Relaxed structures from a DFT study of the reaction SiH2I2* → SiHI2* + H* on Ni/Si-terminated NiSi(111) precovered with 5.2 I per nm²

They can include metastable forms and reference structures, such as a clean host or a free molecule. Learned potentials proposed many of the starting structures, and made any amorphous part.

A slab (I6Ni42Si48), relaxed in rev-vdW-DF2 with the first 51 atoms held:
96
Lattice="12.2077 0 0 -3.6401 9.4845 0 0 0 25" pbc="T T F"
Si 10.925 0.632 6
Si 5.643 3.794 6
Si 0.36 6.955 6
Ni 10.224 2.833 6.214
Ni 4.942 5.995 6.214
Ni -0.341 9.156 6.214
Si 5.426 0.475 6.349
Si 0.144 3.637 6.349
Si 7.069 6.798 6.349
Si 1.746 1.488 6.425
Si 8.671 4.65 6.425
Si 3.389 7.811 6.425
Ni 3.874 2.291 6.56
Ni -1.409 5.453 6.56
Ni 5.516 8.614 6.56
Si 8.455 1.331 6.774
Si 3.172 4.492 6.774
Si -2.11 7.654 6.774
Ni 6.365 2.25 7.511
Ni 1.083 5.412 7.511
Ni 8.008 8.573 7.511
Ni -0.119 1.743 7.78
Ni 6.806 4.905 7.78
Ni 1.523 8.066 7.78
Si 9.998 2.662 8.517
Si 4.716 5.824 8.517
Si -0.567 8.985 8.517
Ni 2.372 1.702 8.731
Ni 9.297 4.863 8.731
Ni 4.015 8.025 8.731
Si 6.102 0.357 8.942
Si 4.499 2.505 8.866
Si 0.82 3.518 8.942
Si -0.783 5.667 8.866
Si 7.745 6.68 8.942
Si 6.142 8.828 8.866
Ni 8.229 1.16 9.077
Ni 2.947 4.321 9.077
Ni -2.336 7.483 9.077
Si 0.603 0.2 9.291
Si 7.528 3.361 9.291
Si 2.246 6.522 9.291
Ni 10.721 1.119 10.028
Ni 5.438 4.28 10.028
Ni 0.156 7.441 10.028
Ni 4.236 0.612 10.296
Ni -1.046 3.773 10.296
Ni 5.879 6.934 10.296
Si 2.147 1.531 11.033
Si 9.072 4.692 11.033
Si 3.789 7.854 11.033
Ni 1.434 3.748 11.211
Ni 6.692 0.551 11.27
Ni 8.371 6.913 11.261
Si 8.844 1.364 11.398
Si 3.575 4.524 11.422
Si -0.125 5.551 11.438
Si -1.699 7.736 11.382
Si 6.81 8.718 11.405
Si 5.166 2.385 11.46
Ni 0.385 0.052 11.611
Ni 7.319 3.175 11.562
Ni 2.024 6.311 11.563
Si -0.3 2.248 11.79
Si 6.627 5.385 11.759
Si 1.272 8.537 11.832
Ni 9.776 3.145 12.587
Ni 2.823 0.012 12.677
Ni 4.449 6.287 12.68
Ni -1.99 5.794 12.811
Ni 4.92 8.935 12.8
Ni 3.278 2.644 12.858
Ni 5.821 2.552 13.641
Si 1.24 3.475 13.561
Ni 0.462 5.699 13.641
Si 8.178 6.579 13.631
Ni 7.345 8.812 13.59
Si 6.552 0.299 13.653
Ni 6.452 5.043 13.944
Si 2.57 6.694 13.874
Si 9.459 1.199 13.972
Ni -0.537 1.865 13.978
Si 7.92 3.288 13.961
Si 4.325 4.298 14.013
Si -1.145 7.53 13.997
Si -2.756 9.358 14.004
Ni 1.053 8.314 14.098
Si 4.209 1.102 14.321
Si -1.163 4.151 14.261
Si 5.828 7.292 14.266
I 3.003 5.098 16.181
I 0.608 1.202 16.264
I -0.061 7.521 16.401
I 10.07 4.189 16.61
I 5.623 7.882 16.694
I 4.518 1.698 16.78
